Computed values

With DD-PBE0, we obtain for the +2 charge state of the peroxide created when holes self-trap in amorphous InGaZnO4 with its density lowered to 5.53 g/cm³ (on atoms within a few Å of an O site at the top of the valence band, originally bonded to Ga at 2.00 Å, Zn at 2.06 Å, In at 2.08 Å, In at 2.16 Å) (remark: a learned potential made the glass; not checked against measurements, and a related check on crystals missed; a single hole may be bound too weakly; one site in one model; includes a lasting rearrangement of the glass; a lower form of another sort isn't counted) a correlation energy U including structural relaxation of -0.15 eV.